Simulation summary

When the (100) surface of LaPd5Ag2 (I4/mmm) (8.3 Å film) is calculated with GGA-PBEsol, the surface energy is 1.41 J m⁻².
When As substituting for S (site 3 of 7) in TaMo3S7Se (P3m1) (1 in 28) is calculated with GFN1-xTB (tight binding) (remark: doubtful: it relaxed to a cell whose proportions differ from the given one's by over 8%), the DOS within ~0.4 eV of E<sub>F</sub> is 0.266 states/eV per atom.
When Ni4Pt4Cu (I4/mmm) is calculated with AM05 (remark: doubtful: it includes the strain energy of another functional's geometry), the formation energy is -0.02 eV per atom.
When P substituting for N (next to 3 Hf and 3 Mo) in HfZr2MoN4 (P3m1) (1 in 16) is calculated with r²SCAN, the lattice parameter a is 3.147 angstrom, the length of lattice vector c is 11.02 angstrom, the average distance from the dopant site to its 6 nearest neighbors is 2.478 angstrom and the change in cell volume per atom is 3.666 %.
We ran GGA-PBEsol on the (1 0 0) surface of tetragonal BaCuSn (P4/nmm, no. 129) (7.0 Å film) and found that its E<sub>vac</sub> − E<sub>F</sub> is 2.83 eV.
When the (1 0 0) surface of tetragonal AgIn<sub>2</sub>AsSe<sub>2</sub> (I-4m2, no. 119) (6.4 Å film) is calculated with PET-OMAD-S (machine-learned potential), the surface energy is 0.47 J m⁻².
We ran PET-OMat-S (machine-learned potential) on a neutral P vacancy (site 3 of 5) in In6Al2P5As3 (P1) (32-atom cell, from the pure elements) and found that its energy of formation is 2.06 eV.
We ran HSE on the (0 0 1) surface of tetragonal Hf<sub>2</sub>NbC<sub>3</sub> (I4/mmm, no. 139) (13.6 Å film) and found that its DOS within ~0.2 eV of E<sub>F</sub> is 0.138 states/eV per atom.
When Sn on the S site in orthorhombic AgCNS (1 in 8) is calculated with PBEsol+D3 (remark: doubtful: it includes the strain energy of another functional's geometry), the energy of substitution is 2.25 eV.
When Zr on the Ta site (site 5 of 5) in monoclinic Ta<sub>5</sub>C<sub>2</sub>N<sub>3</sub> (Cm, no. 8) (1 in 15) is calculated with HSE, the DOS within ~0.4 eV of E<sub>F</sub> is 0.366 states/eV per atom.
When monoclinic IrInO<sub>4</sub> (P2<sub>1</sub>/c, no. 14) is calculated with revTPSS, the DOS within ~0.4 eV of E<sub>F</sub> is 0.536 states/eV per atom.
We ran r²SCAN on the (11-20) surface of rhombohedral HgSnBi<sub>2</sub> (R-3m, no. 166) (6.6 Å film) and found that its E<sub>vac</sub> − E<sub>F</sub> is 3.99 eV.
When the (001) surface of Pd8AuIn2 (Immm) (12.0 Å film) is calculated with HSE (remark: doubtful: it includes the strain energy of another functional's geometry), the surface energy is 1.43 J m⁻².
We ran HISS on the (11-20) surface of trigonal Sr<sub>2</sub>Ag<sub>2</sub>PBi (P3m1, no. 156) (9.3 Å film) and found that its theoretical smallest valence-to-conduction band gap at the same k-point is 1.293 eV.
We ran HSE on the (11-20) surface of Ir2CoZn (R3m) (6.7 Å film) (remark: doubtful) and found that its E<sub>vac</sub> − E<sub>F</sub> is 4.35 eV.
When Cd on the Ga site (next to 6 Ga, 1 Pd and 7 Ru) in monoclinic Ru<sub>5</sub>PdGa<sub>6</sub> (C2/m, no. 12) (1 in 12) is calculated with optPBE-vdW (remark: doubtful: it includes the strain energy of another functional's geometry), the energy of substitution is 1.58 eV.